Calculated properties

Within rev-vdW-DF2, Ru(cyclo[CCHCHCHCH]) adsorbed on Ru(0001) precovered with 3.9 CN per nm² (1.02 nm² cell) is found to have a d_min(Ru_ads-Ru_surf) of 2.64 Å, a nearest surface Ru distance from adsorbate C of 2.10 Å, a length of the longest Ru-C bond within the adsorbed species of 2.30 Å and a longest C–C bond in the adsorbed species of 1.46 Å.